| Formula | Symmetry | Functional | Volume at 300 K with vibrations by a learned potential [Å³ per atom] |
|---|---|---|---|
| orthorhombic TiIrGe | Pnma, no. 62 | a learned potential, at 300 K with vibrations, on a structure that the potential relaxed and DFT didn't | 15.21 |
| Ti5N2 | C2/c | a learned potential, at 300 K with vibrations, on a structure that the potential relaxed and DFT didn't | 13.19 |